compound & symmetry & theory & result \\
\hline
ScCuSn$_2$ & Cmcm & r²SCAN & V$_{zz}$(Sc) 1.27 ×10²¹ V/m²; asymmetry parameter of the electric field gradient at Sc 0.47; absolute value of the nuclear quadrupole coupling constant of scandium 6.77 MHz; frequency of the uppermost Sc NQR line 1.42 MHz; V$_{zz}$(Cu) 1.81 ×10²¹ V/m²; asymmetry parameter of the electric field gradient at Cu 0.01 \\
CaMg$_5$Sn$_6$ & C2/m & r²SCAN & V$_{zz}$(Ca) -1.09 ×10²¹ V/m²; asymmetry parameter of the electric field gradient at Ca 0.13; absolute value of the nuclear quadrupole coupling constant of calcium 1.07 MHz; frequency of the uppermost Ca NQR line 0.230 MHz \\
Y$_3$ZnIn$_3$Ge$_2$ & P$\bar{6}$2m & r²SCAN & V$_{zz}$(Y) 2.69 ×10²¹ V/m²; asymmetry parameter of the electric field gradient at Y 0.03; V$_{zz}$(Zn) -1.43 ×10²¹ V/m²; asymmetry parameter of the electric field gradient at Zn 0.00; absolute value of the nuclear quadrupole coupling constant of zinc 4.23 MHz; frequency of the uppermost Zn NQR line 1.27 MHz \\
Hf2TiCu & P4/mmm & r²SCAN & V$_{zz}$(Hf) -2.08 ×10²¹ V/m²; asymmetry parameter of the electric field gradient at Hf 0.00; absolute value of the nuclear quadrupole coupling constant of hafnium 170 MHz; frequency of the uppermost Hf NQR line 36.3 MHz; V$_{zz}$(Ti) -0.62 ×10²¹ V/m²; asymmetry parameter of the electric field gradient at Ti 0.00 \\
Y$_3$NS$_2$ & Immm & r²SCAN & V$_{zz}$(N) 2.39 ×10²¹ V/m²; asymmetry parameter of the electric field gradient at N 0.09; absolute value of the nuclear quadrupole coupling constant of nitrogen 1.18 MHz; frequency of the uppermost N NQR line 0.912 MHz; V$_{zz}$(S) 1.29 ×10²¹ V/m²; asymmetry parameter of the electric field gradient at S 0.28 \\
MgFe$_2$NbO$_6$ & P1 & r²SCAN+U & V$_{zz}$(Mg) -0.57 ×10²¹ V/m²; asymmetry parameter of the electric field gradient at Mg 0.86; absolute value of the nuclear quadrupole coupling constant of magnesium 2.72 MHz; frequency of the uppermost Mg NQR line 0.737 MHz; V$_{zz}$(Nb) 5.69 ×10²¹ V/m²; asymmetry parameter of the electric field gradient at Nb 0.11 \\
La$_2$RhGa$_{12}$ & P4/nbm & r²SCAN & V$_{zz}$(La) 1.96 ×10²¹ V/m²; asymmetry parameter of the electric field gradient at La 0.76; absolute value of the nuclear quadrupole coupling constant of lanthanum 9.78 MHz; frequency of the uppermost La NQR line 1.97 MHz; V$_{zz}$(Rh) -1.14 ×10²¹ V/m²; asymmetry parameter of the electric field gradient at Rh 0.00 \\
KSb$_2$Cl$_7$ & P$\bar{1}$ & r²SCAN+rVV10 & V$_{zz}$(K) -0.73 ×10²¹ V/m²; asymmetry parameter of the electric field gradient at K 0.87; absolute value of the nuclear quadrupole coupling constant of potassium 1.06 MHz; frequency of the uppermost K NQR line 0.591 MHz \\
Hf$_2$RhCu & P4/mmm & r²SCAN & V$_{zz}$(Cu) 2.31 ×10²¹ V/m²; asymmetry parameter of the electric field gradient at Cu 0.00; absolute value of the nuclear quadrupole coupling constant of copper 12.3 MHz; frequency of the uppermost Cu NQR line 6.13 MHz \\
Ba2GaTaO6 & R-3m & r²SCAN & V$_{zz}$(Ga) 1.31 ×10²¹ V/m²; asymmetry parameter of the electric field gradient at Ga 0.00; absolute value of the nuclear quadrupole coupling constant of gallium 5.41 MHz; frequency of the uppermost Ga NQR line 2.71 MHz \\
Sc$_3$FeSi$_3$ & Pnma & r²SCAN & V$_{zz}$(Fe) 2.74 ×10²¹ V/m²; asymmetry parameter of the electric field gradient at Fe 0.84 \\
SrCa2Ga2Al2 & R-3m & r²SCAN & V$_{zz}$(Sr) -0.89 ×10²¹ V/m²; asymmetry parameter of the electric field gradient at Sr 0.00; absolute value of the nuclear quadrupole coupling constant of strontium 6.55 MHz; frequency of the uppermost Sr NQR line 1.09 MHz; V$_{zz}$(Ca) 2.31 ×10²¹ V/m²; asymmetry parameter of the electric field gradient at Ca 0.00 \\
La$_2$Ni$_3$IrP$_4$ & P$\bar{4}$m2 & r²SCAN & V$_{zz}$(La) 2.02 ×10²¹ V/m²; asymmetry parameter of the electric field gradient at La 0.97; absolute value of the nuclear quadrupole coupling constant of lanthanum 10.1 MHz; frequency of the uppermost La NQR line 1.94 MHz \\
Pt$_6$AgIn$_8$ & R$\bar{3}$ & r²SCAN & V$_{zz}$(Ag) 8.27 ×10²¹ V/m²; asymmetry parameter of the electric field gradient at Ag 0.00 \\
SrPd$_3$B & I4mm & r²SCAN & V$_{zz}$(Sr) -1.78 ×10²¹ V/m²; asymmetry parameter of the electric field gradient at Sr 0.00; absolute value of the nuclear quadrupole coupling constant of strontium 13.1 MHz; frequency of the uppermost Sr NQR line 2.18 MHz; V$_{zz}$(B) -0.64 ×10²¹ V/m²; asymmetry parameter of the electric field gradient at B 0.00 \\
AgAuO$_2$ & P2$_1$/c & r²SCAN & V$_{zz}$(Ag) -17.8 ×10²¹ V/m²; asymmetry parameter of the electric field gradient at Ag 0.52; V$_{zz}$(O) -13.0 ×10²¹ V/m²; asymmetry parameter of the electric field gradient at O 0.49; absolute value of the nuclear quadrupole coupling constant of oxygen 8.03 MHz; frequency of the uppermost O NQR line 2.31 MHz \\
Mg$_2$Ni$_3$P & R$\bar{3}$m & r²SCAN & V$_{zz}$(Mg) -1.45 ×10²¹ V/m²; asymmetry parameter of the electric field gradient at Mg 0.00; absolute value of the nuclear quadrupole coupling constant of magnesium 6.98 MHz; frequency of the uppermost Mg NQR line 2.09 MHz; V$_{zz}$(Ni) 5.17 ×10²¹ V/m²; asymmetry parameter of the electric field gradient at Ni 0.50 \\
Cs2HgPu3O12 & P-1 & r²SCAN+U & V$_{zz}$(Cs) -6.59 ×10²¹ V/m²; asymmetry parameter of the electric field gradient at Cs 0.30; absolute value of the nuclear quadrupole coupling constant of cesium 0.546 MHz; frequency of the uppermost Cs NQR line 0.116 MHz \\
Rh(NH$_3$)$_3$Cl$_3$ & P2$_1$/m & r²SCAN+rVV10 & V$_{zz}$(Rh) -0.32 ×10²¹ V/m²; asymmetry parameter of the electric field gradient at Rh 0.77 \\
Sc$_2$HfPd$_5$ & Pbam & r²SCAN & V$_{zz}$(Sc) 0.40 ×10²¹ V/m²; asymmetry parameter of the electric field gradient at Sc 0.36; absolute value of the nuclear quadrupole coupling constant of scandium 2.13 MHz; frequency of the uppermost Sc NQR line 0.450 MHz; V$_{zz}$(Hf) -16.7 ×10²¹ V/m²; asymmetry parameter of the electric field gradient at Hf 0.65 \\
CsKRe$_2$O$_8$ & R$\bar{3}$m & r²SCAN & V$_{zz}$(Cs) -2.87 ×10²¹ V/m²; asymmetry parameter of the electric field gradient at Cs 0.00; absolute value of the nuclear quadrupole coupling constant of cesium 0.238 MHz; frequency of the uppermost Cs NQR line 0.051 MHz; V$_{zz}$(K) -3.15 ×10²¹ V/m²; asymmetry parameter of the electric field gradient at K 0.00 \\
CoMn$_2$Se$_4$ & C2/m & r²SCAN & V$_{zz}$(Co) -0.41 ×10²¹ V/m²; asymmetry parameter of the electric field gradient at Co 0.22; absolute value of the nuclear quadrupole coupling constant of cobalt 4.20 MHz; frequency of the uppermost Co NQR line 0.896 MHz; V$_{zz}$(Mn) -0.70 ×10²¹ V/m²; asymmetry parameter of the electric field gradient at Mn 0.10 \\
C10H16N2S2 & C2/c & r²SCAN+rVV10 & V$_{zz}$(N) -6.12 ×10²¹ V/m²; asymmetry parameter of the electric field gradient at N 0.03; absolute value of the nuclear quadrupole coupling constant of nitrogen 3.03 MHz; frequency of the uppermost N NQR line 2.29 MHz; V$_{zz}$(S) 18.5 ×10²¹ V/m²; asymmetry parameter of the electric field gradient at S 0.95 \\
Rb$_2$TiCl$_2$F$_4$ & C2/m & r²SCAN & V$_{zz}$(Rb) -3.24 ×10²¹ V/m²; asymmetry parameter of the electric field gradient at Rb 0.64; absolute value of the nuclear quadrupole coupling constant of rubidium 10.5 MHz; frequency of the uppermost Rb NQR line 5.58 MHz; V$_{zz}$(Ti) 10.2 ×10²¹ V/m²; asymmetry parameter of the electric field gradient at Ti 0.18 \\